{"compound": "Ge3C", "space_group": "C2/m", "method": "PBEsol", "DOS near EF (about ±0.2 eV) [states/eV per atom]": 0.319}
{"compound": "Ru2Co2Zn2SiGe", "space_group": "P-4m2", "system": "+2.25% shear strain between [100] and [001]", "method": "revPBE", "remark": "doubtful", "DOS near EF (about ±0.2 eV) [states/eV per atom]": 0.384}
{"compound": "body-centered cubic silver", "method": "PBEsol+SOC", "DOS near EF (about ±0.2 eV) [states/eV per atom]": 0.283, "⟨vF⟩ [10⁵ m/s]": 13.62, "elastic stiffness c11 [GPa]": 109.3, "elastic stiffness c12 [GPa]": 118.6, "elastic stiffness c44 [GPa]": 71.80}
{"compound": "WReTe4", "space_group": "P-6m2", "method": "rev-vdW-DF2", "DOS near EF (about ±0.2 eV) [states/eV per atom]": 0.577, "spin polarization near EF [%]": 16.68, "highest spin moment of any atom [μB]": 0.384}